compound & symmetry & system & functional & calculated band gap [eV] & measured \\
\hline
SrV$_{2}$O$_{5}$ & Pmmn & - & HSE06 & 3.2 & - \\
Cu$_{3}$BSe$_{4}$ & I$\bar{4}$2m & - & HSE06 & 0.0 & - \\
LaPd$_{4}$As$_{2}$ & P4$_{2}$/mnm & - & r2SCAN & 0.0 & - \\
LaHBrF & R-3m & - & HSE06 & 5.4 & - \\
MgHfO$_{3}$ & R3c & - & DD-r2SCANH with spin-orbit coupling & 8.2 & - \\
ZnSiF6 & R-3 & - & HSE06 & 8.6 & - \\
Li$_{4}$Cr$_{3}$Ti$_{3}$V$_{2}$O$_{16}$ & Cm & - & HSE06 & 2.0 & - \\
InSbSe & Pnma & - & HSE06 & 1.2 & - \\
Sr$_{7}$Mg$_{16}$VO$_{24}$ & P1 & - & PBE0 & 4.0 & - \\
ordered LaI$_{1.5}$Cl$_{1.5}$ & P$\bar{6}$ & start: HSE06 & G0W0@HSE06 with spin-orbit coupling & 4.7 & - \\
CsPbPS$_{4}$ & Pnma & - & HSE06 & 3.3 & - \\
Sr4Zr4O11 & Pm & - & HSE06 & 0.7 & - \\
As2Se2S & C2/m & - & DD-RSH-CAM with spin-orbit coupling & 1.0 & As2Se2S (amorphous): optical gap 1.62 eV (298 K, glass; edge at 15% transmission, 0.178 cm thick (absorption about 8 cm-1), optical transmission) \\
Ca16ScAl23O52 & I-4 & - & HSE06 & 5.5 & - \\
ordered Mg$_{0.2}$Cd$_{0.8}$Se & I$\bar{4}$ & - & HSE06 & 1.9 & - \\
Ba3SrN2F2 & Cm & - & HSE06 & 2.2 & - \\
Sn11ReO24 & Pmmm & - & HSE06 & 1.1 & - \\
inverse spinel MgGa$_{2}$O$_{4}$ & Imma & - & r2SCANh & 4.4 & - \\
Na$_{5}$YO$_{4}$ & Pbca & - & HSE06 & 3.9 & - \\
Cs$_{2}$S$_{3}$ & Cmc2$_{1}$ & - & HSE06 & 2.4 & - \\
HfTe$_{3}$ & P2$_{1}$/m & - & r2SCAN+D4 & 0.0 & - \\
Sc$_{2}$(CN$_{2}$)$_{3}$ & R$\bar{3}$c & - & HSE06 & 4.7 & - \\
ordered Hg$_{0.5}$Cd$_{0.5}$Te & I$\bar{4}$2d & - & HSE06 & 0.7 & - \\
ordered Sn$_{0.125}$Ge$_{0.875}$F$_{4}$ & I$\bar{4}$3m & - & optB86b-vdW & 4.8 & - \\
BaHf(BO$_{3}$)$_{2}$ & R$\bar{3}$ & - & HSE06 & 6.7 & - \\
ZnSnF4 & P-1 & - & HSE06 & 4.1 & - \\
Ba$_{3}$LaIr$_{2}$O$_{9}$ & P6$_{3}$/mmc & - & PBEsol & 0.0 & - \\
ZnSc$_{2}$O$_{4}$ & Fd$\bar{3}$m & - & HSE06 & 4.9 & - \\
SiSe & Pmna & - & r2SCAN+rVV10 & 0.6 & - \\
Li$_{2}$UO$_{4}$ & Pnma & - & HSE06 & 4.0 & - \\
Rb$_{4}$SrCl$_{6}$ & R$\bar{3}$c & - & HSE06 & 6.4 & - \\
Tl$_{3}$GeF$_{7}$ & P4/mbm & - & HSE06 & 4.7 & - \\